First-principles data

DFT (r2SCAN) run on sapphire (Al₂O₃), C–Ge complex (C_{O}–Ge_{Al}), charge 0, C1 symmetry, atom: the defect's C, with 1 Ge and 3 Al as neighbours finished: largest principal self-force constant with all other atoms frozen = 37.9 eV/Å², on-site force constant along the intermediate principal axis (all other atoms fixed) = 25.6 eV/Å², on-site IFC (softest axis, other atoms fixed) = 12.1 eV/Å²